Compound & System & Theory & Remark & Nuclear quadrupole coupling constant C_Q of ¹⁷O [MHz] \\
\hline
am-InGaZnO$_4$ & O atom (bonded to 3 Ga and 1 Zn; 2.93 Å from the defect) at an O vacancy (charge +2; the missing O was bonded to 1 In, 1 Ga and 2 Zn; nearest metals Ga at 2.0 Å, Zn at 2.1 Å, Zn at 2.2 Å, In at 2.4 Å and Ga at 3.5 Å) & LAK on r2SCAN geometries & such values missed their lab check; a learned potential made the glass & 3.37 \\